According to HSE06 with spin-orbit coupling, Sb4Te3 [#166] has an inversion energy by HSE06 (negative if inverted) of -1.12 eV and a topological band gap by HSE06 of 0.00 eV. According to HSE06 with spin-orbit coupling, TaScS4 [#10] has an inversion energy by HSE06 (negative if inverted) of 0.65 eV, a band gap by HSE06 with spin-orbit coupling of 0.53 eV and a topological band gap by HSE06 of 0.00 eV. According to HSE06 with spin-orbit coupling, Cu2YNaP2 [#164] has an inversion energy by HSE06 (negative if inverted) of 1.19 eV, a band gap by HSE06 with spin-orbit coupling of 0.00 eV and a topological band gap by HSE06 of 0.00 eV. At the HSE06 with spin-orbit coupling level, Sb4Te2S [R-3m] shows an inversion energy by HSE06 (negative if inverted) of -1.11 eV. At the HSE06 with spin-orbit coupling level, RhPoBr [#12] shows an inversion energy by HSE06 (negative if inverted) of 1.50 eV, a band gap by HSE06 with spin-orbit coupling of 1.00 eV and a topological band gap by HSE06 of 0.00 eV. According to HSE06 with spin-orbit coupling, ScTlO2 [#59] has an inversion energy by HSE06 (negative if inverted) of 2.98 eV and a topological band gap by HSE06 of 0.00 eV.